Simulation summary

Compound	System	Method	Remark	Result
α-cristobalite SiO2(101) with 4.9 single silanols per nm²	band of the Si-O stretch of OH bonded to Si (mixed with the motion of the slab's own bonds; bend of OH bonded to Si; the lower in wavenumber of 2 such; one mode per cell) at the reacting site after the step O-HfI3* + H → O-HfI2* + HI (earlier: HfI4 binds at O-H and loses I as HI), 1.6 nm² cell	DFT (PBEsol)	not checked against measurements; the product may have lower forms; less sure, as it couples to atoms that were held	infrared band strength per cell for out-of-plane polarisation 24 km/mol
Rh_5 cluster on the hydroxylated (-111) surface of monoclinic HfO2 with 2.3 nm⁻² terminal OH and 2.3 nm⁻² bridging OH	putative global minimum, unreacted with the surface	r²SCAN+rVV10	this method missed its lab check	formation energy per atom relative to the bulk metal 2.17 eV; Eb = (E_slab + n E_atom − E_cluster/slab)/n 3.62 eV
reduced-density amorphous InGaZnO4 (ρ = 5.24 g cm⁻³)	O atom (bonded to 1 In, 1 Ga and 2 Zn; 2.61 Å from the defect) at an O vacancy with one H 2.1 Å away (charge -1; as H on metal; the missing O was bonded to 2 Ga and 1 Zn; the metals nearest to the vacant site are Ga at 1.4 Å, Ga at 1.4 Å, Zn at 1.9 Å, Ga at 3.8 Å and In at 3.8 Å)	LAK on r²SCAN geometries	such values missed their lab check; a learned potential made the glass; metals trap two of the electrons, and in HSE06 such forms are almost never as stable as charge +1	¹⁷O NMR quadrupolar coupling parameter C_Q 2.31 MHz
Si(100)-p(2×2) (clean, buckled dimers)	band of the Hf-N stretch of N bonded to two C and Hf (mixed with the rock of CH3 bonded to C; 2 modes per cell) at the reacting site after the step Hf(NEtMe)4 → Hf(NEtMe)3* + NEtMe*, 1.2 nm² surface cell	r²SCAN+rVV10	the product may have lower forms	mean bond distance of the stretching bonds 2.001 Å; longitudinal Cartesian force constant between the bonded atoms 19.6 eV/Å²; fraction of the band's vibrational character from the assigned motion 33 %